| Crystal | Space group | Theory | Remark | Result |
|---|---|---|---|---|
| Hg2Ge2SeO | P21/m | DFT-PBEsol | - | formation energy per atom -0.3 eV/atom |
| C$_{7}$H$_{5}$N$_{3}$S$_{6}$ | P$\bar{1}$, triclinic | DFT (r2SCAN) | - | calculated minimum direct energy gap 0.595 eV |
| Fe5BiSe4 | Immm | PET-OMat-S (machine-learned potential) | not the ground state | lowest zone-centre optic mode frequency (negative when imaginary) -104.7 cm^-1 |
| intermetallic BaNi$_{3}$ | R$\bar{3}$m, rhombohedral | DFT (r2SCAN) | - | atomic volume 19 Å^3/atom |